With N12, we obtain for a sheet of In3SeF7 a calculated widest gap near the Fermi level of 3.136 eV and a calculated gap between filled and empty levels of 3.136 eV.
Calculations on triclinic Hg2Zn4S3Se3 (P1) with DFT (PBEsol) yield a calculated widest gap near the Fermi level of 0.409 eV and a calculated gap between filled and empty levels of 0.409 eV.